First-principles data

HSE06 + one-dimensional multiphonon theory gives Ge on Si's site next to interstitial F in diamond cubic Si in Fd-3m (net spin 1 μB at charge 0 and 0 μB at charge -1, in a metastable form at charge -1) (remark: one charge is never the lowest (negative U); it has rearranged away from the named sites; the pair isn't bound at some charges; one charge would lose its carrier to a band; such values missed their lab check badly, and real capture can be far faster) a direct NMP electron capture cross section, 300 K, charge state 0 of 1e-15 cm², a direct NMP electron capture cross section, 150 K, charge state 0 of 1.9e-16 cm², a direct NMP electron capture cross section, 450 K, charge state 0 of 1.5e-15 cm², a nonradiative electron capture coefficient at 300 K, direct multiphonon emission, for a center initially in charge state 0 of 2.1e-08 cm³/s and a thermal activation energy of σ_n near 300 K, electron capture at q = 0 of 0.04 eV.

ωB97M-V/SMD//B3LYP-D4 gives aqueous Si-Br bond hydrolysis in the halogen-etched Si model cluster Si(SiH3)3-Br (microsolvated by 4 additional waters, in pure water, associative channel) (remark: this method missed its lab check; the change with temperature is unreliable; rough, as its top isn't a saddle) an effective activation Gibbs energy at 80 °C (maximum rise above the lowest preceding minimum, reactants included) of 40.9 kJ/mol, a log10 of the Eyring rate constant per bond (s⁻¹) in pure water at 80 °C of 6.8, an effective activation Gibbs energy at 160 °C (maximum rise above the lowest preceding minimum, reactants included) of 53.4 kJ/mol and a log10 of the Eyring rate constant per bond (s⁻¹) in pure water at 160 °C of 6.5.

ωB97X-D3(BJ) predicts that the transition state of the gas-phase protolysis RhCp(CO)2 + CH3SH → Rh(CH3S)(CO)2 + CpH (singlet PES) has a length of the forming H–C bond of 1.34 Å and a Mayer bond order of the forming H-C bond of 0.48.

collision-limit rate theory on ωB97M-V//ωB97X-D3(BJ) predicts that the gas-phase ligand-exchange reaction Hf(CH3)2I2 + Al(CH3)3 → Hf(CH3)3I + Al(CH3)2I (remark: not checked against measurements; no saddle was found, and the real rate may be far lower) has an upper limit to log₁₀ k at 100 °C (high-pressure limit, k in cm³ molecule⁻¹ s⁻¹) of -12.7, an upper limit to log₁₀ k at 200 °C (high-pressure limit, k in cm³ molecule⁻¹ s⁻¹) of -11.8, an upper limit to log₁₀ k at 300 °C (high-pressure limit, k in cm³ molecule⁻¹ s⁻¹) of -11.3 and an upper limit to log₁₀ k at 400 °C (high-pressure limit, k in cm³ molecule⁻¹ s⁻¹) of -10.9.

transition-state theory on RPBE with r²SCAN+rVV10's prefactor predicts that a single In atom adsorbed at a close-packed step of Au(100) (remark: the same calculation in r2SCAN+rVV10 missed its lab check on barriers) has an intralayer hop rate per path on the terrace, 25 °C of 2.9e+07 s⁻¹, an intralayer hop rate per path on the terrace, 100 °C of 2.9e+08 s⁻¹, an intralayer hop rate per path on the terrace, 250 °C of 4.1e+09 s⁻¹ and an intralayer hop rate per path on the terrace, 400 °C of 1.8e+10 s⁻¹.

ωB97X-D3(BJ) gives gaseous Mg(NHMe)(NEtMe)⁺ (doublet, cation of: (ethylmethylamido)(methylamido)magnesium) a Hirshfeld charge on Mg of 0.75 e, a Hirshfeld group charge of NHMe of -0.27 e, a Hirshfeld group charge of the methylethylamido (NMeEt) ligand of 0.52 e, a Hirshfeld N_α − N_β for the Mg atom of 0.03, a methylamido ligand spin population (Hirshfeld) of 0.01 and a Hirshfeld spin population on the NEtMe ligand of 0.96.

r²SCAN+rVV10 gives the reaction Ge(hfac)2* + Hhfac(g) → Ge(hfac)3* + H* (on O) at a top Ge atom (originally bonded to 5 O) on adsorbate-free rutile-type GeO2(110) (A = 1.43 nm² per surface cell) (remark: not checked against measurements; a state may be metastable; crowded by its periodic images; sensitive to the slab's thickness) a ΔE_uptake of the ligand of -1.14 eV.

DFT (r2SCAN) gives a Pt_i center in ferroelectric lithium tantalate (remark: the spin is unsure; a lower state may be missing; the guest may have taken a host atom's site) an unpaired electron count at charge +6 of 2, an unpaired electron count at charge +5 of 1, an unpaired electron count at charge +4 of 0.0, an unpaired electron count at charge +2 of 0.0, a Pt site-projected magnetic moment inside the PAW augmentation sphere, defect charge +6 of 0.55 Bohr magnetons and a Pt site-projected magnetic moment inside the PAW augmentation sphere, defect charge +5 of 0.34 Bohr magnetons.

hybrid DFT (HSE06) gives Mg_Al-H_i in theta-alumina in C2/m (charge +1, spin 1/2, on the Al site with 6 O at a mean 1.93 Å, about C1 symmetry, nucleus: O with 3 Al at 1.76 to 1.90 Å, 2.94 Å from the atom with the most spin) (remark: HSE06, which gave the structure, may spread the hole too far) an isotropic ¹⁷O HFCC of -6.67 MHz, an anisotropic part b of the ¹⁷O hyperfine interaction (A∥ = a_iso + 2b) of -7.19 MHz, a quadrupolar coupling constant χ of oxygen-17 of 2.39 MHz, an asymmetry parameter η of 0.25, a Voronoi spin population of the atom of 0.039 electrons and a spin-up minus spin-down s occupation in the atom's PAW sphere of 0.001 electrons.

rev-vdW-DF2 gives Zr(CH3O)(MeCp)(CH3) adsorbed on Si-terminated ZrSi2(021) (axes c < a < b) (remark: this method missed its lab check) a formation energy (reference phases: Zr(s), CH4(g), H2O(g), H2(g)) of 3.64 eV.

rev-vdW-DF2 on r²SCAN+rVV10 geometries gives the reaction Si-O + HCl → Si-Cl + H-O of one molecule with one Si-O bond in a-MgSiO3 (for a representative 1.73 Å bond between the Si under attack (bound to 4 O) and the leaving-group O (bound to 2 Si and 1 Mg, at 120° and 132° to the bond)) (remark: the same calculation in r2SCAN+rVV10 missed its lab check on reaction energies; a learned potential made the glass; other bonds change too; the search is unsure in glasses with a metal; the molecule falls apart with no barrier) an overall reaction energy from the free gas molecule and guest-free glass to the product (negative if downhill) of 1.08 eV.

HSE06 ΔSCF on r²SCAN geometries gives a Ga atom (with a share of the trapped electrons; neighbours O at 1.88, 1.90 and 1.91 Å; nearest metal Ga at 2.55 Å; 1.47 Å from the defect) at an O vacancy (charge 0; the missing O was bonded to 2 Ga and 1 Zn; nearest metals Ga at 1.5 Å, Ga at 1.5 Å, Zn at 2.1 Å, Zn at 3.0 Å and Zn at 3.4 Å) in a-Ga-Zn-O (cation ratio Ga:Zn = 1:5) (remark: not checked against measurements; a learned potential made the glass) a core-electron binding energy shift ΔCEBE of Ga 2p from the Ga mean in the defect-free film of 0.00 eV.

r²SCAN-D4//ωB97X-D3(BJ) predicts that the gas-phase abstraction Cu(N,N'-diisopropylacetamidinate) + NH2 → Cu(CH3CH(CH2)NC(CH3)NCH(CH3)CH3) + NH3 (iPr-amd: N,N'-diisopropylacetamidinate) (remark: the same calculation in ωB97M-V missed its lab check on activation energies; the saddle lies below the separated products) has a ΔH‡ (298 K, doublet path, vs. separated reactants) of -123.9 kJ/mol.

transition-state theory with Eckart tunneling on PBE0-D3(BJ)//ωB97X-D3(BJ) gives the protonolysis reaction MoF5 + CH3CH(CH3)OH → Mo(CH3CH(CH3)O)F4 + HF in the gas phase (remark: the same calculation in ωB97M-V missed its lab check on rates; overstated, as the saddle lies below the reactants) a log10 rate constant (cm3 molecule-1 s-1, 100 °C, high-P limit) of -11.9, a log10 rate constant (cm3 molecule-1 s-1, 200 °C, high-P limit) of -12.7, a log10 rate constant (cm3 molecule-1 s-1, 300 °C, high-P limit) of -13.2 and a log10 rate constant (cm3 molecule-1 s-1, 400 °C, high-P limit) of -13.5.

hybrid DFT (HSE06) predicts that Ti on Hf's site next to interstitial N in monoclinic HfO2 in P21/c (charge 0, spin 1/2, about C1 symmetry, nucleus: O with 1 Ti at 1.94 Å and 2 Hf at 2.05 to 2.11 Å, 2.94 Å from the atom with the most spin) (remark: this charge is never the stable one) has a principal component of A(¹⁷O) with the smallest absolute value of -2.35 MHz, a ¹⁷O A-tensor eigenvalue of intermediate magnitude of -3.03 MHz, a principal component of A(¹⁷O) with the largest absolute value of -11.4 MHz and a core spin-polarisation contribution to A_iso(¹⁷O) of 2.12 MHz.

RPBE//r²SCAN+rVV10 predicts that the reaction H2O → OH* + H* (dissociative adsorption) on pristine InAs(110) surface (lateral cell area of 1.57 nm²) (remark: r2SCAN+rVV10 missed its lab check on barriers) has an energy barrier measured from the adsorbed state of 1.48 eV, an energy of the transition state above the separated reactants of 1.09 eV and a reverse barrier of 0.42 eV.

RPBE ΔSCF on r²SCAN+rVV10 geometries predicts that a surface Ag atom (bonded to 9 Ag, and to Cl of the adsorbate; level with the adsorbate-free surface's top heavy atom; one of 7 alike) beside the adsorbed product of the step MoCl5 → MoCl4* + Cl* on Ag(111) (clean surface) (0.87 nm⁻² coverage) (remark: its lab check passed, but had no case like this; may be in another magnetic state; the product may have lower forms) has an Ag 3d5/2 core-level binding energy relative to E_F (calibrated against one experimental peak) of 367.11 eV and a XPS chemical shift of Ag 3d5/2 from the substrate component of -1.20 eV.

harmonic transition-state theory on optB88-vdW//rev-vdW-DF2 predicts that the reaction SiH3N(CH3)2* → N(CH3)2* + SiH3* on Si-terminated NiSi2(111) precovered with 15.6 Ni per nm² (1.15 nm² cell) (remark: the same calculation in rev-vdW-DF2 missed its lab check on clean surfaces' barriers; may be too fast, as any rise to the separated fragments isn't counted) has a log10 of the forward rate coefficient in s⁻¹ at 200 °C of 0.7, a log10 of the forward rate coefficient in s⁻¹ at 300 °C of 2.9, a log10 of the forward rate coefficient in s⁻¹ at 400 °C of 4.4 and a log10 of the fraction of gas-phase collisions with the surface that lead to reaction at 300 °C of 0.0.

DFT (r2SCAN) gives Be/O co-substituted wurtzite Al0.75Sc0.25N (8.33% of cation sites Be, 8.33% of anion sites O) (stress-free, single Al32Sc12Be4N44O4 special quasirandom structure, collective polarization reversal through the hexagonal-BN-like intermediate) (remark: not checked against measurements) an energy barrier for polarization reversal of 128.7 meV per formula unit, an energy of the switched state relative to the initial state, with the dopant sites unchanged of 2.5 meV per formula unit and a spontaneous polarization P_s (half the switched charge along c) of 114.7 μC/cm2.

r²SCAN + Landauer transport gives H at the Σ3 (111)[1-10] symmetric tilt grain boundary (coherent twin) in fcc Al (interstitial, 7.24 solute atoms per nm²) (remark: this method missed its lab check on pure metals' clean boundaries; the solute hardly binds there; the solute's site lies off the boundary plane; may not be converged) a Δγ_GB (specific resistance change from the clean GB) of 0.18 fΩ m², a specific resistance of 0.315 fΩ m², an average probability of electron reflection of 30.6 % and a Landauer conductance per unit cross-sectional area of 0.9704 ×10¹⁵ S/m².

r²SCAN ΔSCF gives a Ga atom (neighbours O at 1.88, 1.89, 2.02 and 2.06 Å; H at 1.66 Å; nearest metal Zn at 3.04 Å; 1.66 Å from the defect) at interstitial H (charge -1; as H on metal; nearest metals Ga at 1.7 Å, Ga at 1.8 Å, Ga at 2.6 Å, Zn at 2.7 Å and In at 3.1 Å) in amorphous In-Ga-Zn-O (In:Ga:Zn = 1:4:1) (remark: not checked against measurements; a learned potential made the glass; usually not the lowest form at this charge; without the cell's charged background, about 0.2 eV higher per unit of positive charge) a core-electron binding energy shift ΔCEBE of Ga 2p from the Ga mean in the defect-free film of -0.04 eV.

collision-limit rate theory on CCSD(T)//ωB97X-D3(BJ) predicts that the gas-phase ligand-exchange reaction Zr(C2H5)F3 + Zn(C2H5)2 → Zr(C2H5)2F2 + Zn(C2H5)F (remark: not checked against measurements; no saddle was found, and the real rate may be far lower) has an upper limit to log₁₀ k at 100 °C (high-pressure limit, k in cm³ molecule⁻¹ s⁻¹) of -26.3, an upper limit to log₁₀ k at 200 °C (high-pressure limit, k in cm³ molecule⁻¹ s⁻¹) of -22.7, an upper limit to log₁₀ k at 300 °C (high-pressure limit, k in cm³ molecule⁻¹ s⁻¹) of -20.4 and an upper limit to log₁₀ k at 400 °C (high-pressure limit, k in cm³ molecule⁻¹ s⁻¹) of -18.7.

rev-vdW-DF2 gives an ordered monolayer of the phosphonic acid C6H7O3P (R-PO(OH)2 → RPO3H* + ½ H2, R = phenyl) on unmodified iridium (111) (areal density 4.49 nm⁻², 2-molecule supercell) (remark: this kind of calculation missed its lab check) a coating thickness t (highest atom of the surface before coating to highest atom of the monolayer, H ignored) of 7.2 Å.

PBEsol on HSE06 geometries predicts that a Co_Ge center in diamond-cubic germanium in Fd-3m (at the measured lattice, charge 0, spin 1/2, about C3v symmetry, nucleus: Ge with 1 Co at 2.35 Å and 3 Ge at 2.45 Å, 2.35 Å from the atom with the most spin) (remark: another electronic state than HSE06's; may be spin-contaminated; the isotropic part lacks core polarization) has an isotropic component of the germanium-73 hyperfine tensor of -51.9 MHz and a uniaxial part (A∥ − A_iso)/2 of the Ge-73 hyperfine tensor of -2.09 MHz.

HISS gives a single nitrogen vacancy near the interface of fully strained Al0.5Ga0.5N on (0001)-oriented GaN (6.1 Å into the Al0.5Ga0.5N from interface 1, the Ga face, (0001), of GaN against Al0.5Ga0.5N, at a site bonded to 2 Al + 2 Ga, Fermi level at the VBM of GaN, against N2 molecules) (remark: one site in one model; not checked against measurements) a defect formation energy in charge state +3 of -0.26 eV, a defect formation energy in charge state +2 of 0.75 eV, a defect formation energy in charge state +1 of 1.73 eV, a defect formation energy in charge state 0 of 5.53 eV and a defect formation energy in charge state -1 of 9.64 eV.

rev-vdW-DF2 gives the Zr_Co defect 0.9 Å beneath the Co/Si-terminated (100) surface of CoSi (structural relaxation displaces zirconium from the site) (remark: run without spin, though it may be magnetic; a host atom moved far off its site) a vertical position of Zr above the clean surface's outermost atoms of -0.37 Å, an off-centre displacement of the zirconium atom of 0.82 Å, a distance between Zr and the closest Si atom of 2.63 Å, a distance between Zr and the closest Co atom of 2.64 Å, an AIM atomic charge q_Zr of 1.42 e and a maximal displacement magnitude among host atoms of 1.20 Å.

RPBE on r²SCAN geometries gives vacancy-mediated Ir diffusion in ditungsten carbide in P-31m (W sublattice, paired with V_W, rich limits at the elemental references or the onset of spontaneous vacancy formation, other compounds not considered) (remark: the same calculation in r2SCAN missed its lab check; diffusion in real samples may be far faster) a W-rich activation energy for diffusion via equilibrium vacancies of 3.83 eV and a C-rich activation energy for diffusion via equilibrium vacancies of 3.78 eV.

r²SCAN molecular dynamics predicts that the As knock-on in InGaAs2 (CuAu-ordered zinc blende, struck atom bonded to 2 Ga and 2 In, 144-atom supercell at 0 K, kick along [-1 0.25 0.08], 41° off the nearest bond, aimed 1.6 Å wide of the Ga atom 1.9 Å ahead, single trajectory following a 17.2 eV recoil) has an E_kin of the PKA at 60.73 fs of 5.25 eV, an E_kin of the PKA at 88.75 fs of 2.07 eV, an E_kin of the PKA at 135.74 fs of 0.24 eV, an E_kin of the PKA at 203.97 fs of 0.37 eV, an E_kin of the PKA at 305.68 fs of 0.28 eV and an E_kin of the PKA at 452.74 fs of 0.23 eV.

PBE0-D3(BJ) on r²SCAN+rVV10 geometries predicts that the reaction Se-Se + CH3OH → Se-OCH3 + H-Se of one molecule with one Se-Se bond in a-GeSe2 (typical single bond, r = 2.35 Å, attacked Se (1 Se, 1 Ge), leaving Se (1 Se, 1 Ge, 97° to the bond)) (remark: barely checked against measurements; a learned potential made the glass; probably about 0.2 eV too low, to judge by coupled cluster on molecules) has an E_act with respect to the molecule's most favorable state next to the bond of 2.56 eV.

PBEsol ΔSCF on r²SCAN+rVV10 geometries gives a Si atom (in ClH2Si; bonded to 2 H and Cl, and to 4 Cu of the surface) of the adsorbed product of the step SiH2Cl2 → SiH2Cl* + Cl* on bare Cu(100) (coverage 0.99 per nm²) (remark: its lab check passed, but had no case like this; the product may have lower forms) a Si 2p3/2 core-level binding energy relative to E_F (calibrated against one experimental peak) of 100.54 eV.

DFT (r2SCAN) predicts that an N vacancy with added 2 F near the interface of Si3N4 on the polar faces of Al0.25Ga0.75N (1.2 Å into the amorphous Si3N4 from interface 1, the metal face, (0001), of Al0.25Ga0.75N against Si3N4) (remark: one site in one model; not checked against measurements) has an E_bind(2 F) referenced to free atoms, positive for binding, q = +1 for both initial and final states of 10.43 eV, an energy gained on binding 2 isolated fluorine atoms, Fermi level at the VBM of Al0.25Ga0.75N of 9.59 eV, an energy gained on binding 2 isolated fluorine atoms, Fermi level at mid-gap of Al0.25Ga0.75N of 10.43 eV and a binding energy relative to 2 atomic F (positive if bound), E_F = E_VBM + E_g of Al0.25Ga0.75N of 9.52 eV.

PBEsol at r²SCAN's lattice predicts that Cl_C-Ga_Si in 4H-silicon carbide (4H polytype, charge -2, C1 symmetry, atom: the defect's Cl, with 3 Si and 1 Ga as neighbours) has an Einstein wavenumber ν̃_E in the stiffest direction with the remaining atoms held fixed of 299 cm-1.